At the a learned potential, on a structure that the potential relaxed and DFT didn't level, Rh2FePb (Fm-3m) shows a MLIP-relaxed volume (no DFT relaxation) of 15.41 Å3/atom, a MLIP formation energy (MLIP-relaxed structure, no DFT relaxation) of -0.017 eV atom⁻¹ and a ML-potential decomposition energy (negative if stable, structure relaxed by the potential and not by DFT) of 102 meV/atom.
According to a learned potential, on a structure that the potential relaxed and DFT didn't, tetragonal NiTa<sub>4</sub>H<sub>5</sub> (P-4m2, no. 115) has a MLIP-relaxed volume (no DFT relaxation) of 9.54 Å3/atom, a MLIP formation energy (MLIP-relaxed structure, no DFT relaxation) of -0.129 eV atom⁻¹ and a ML-potential decomposition energy (negative if stable, structure relaxed by the potential and not by DFT) of 63 meV/atom.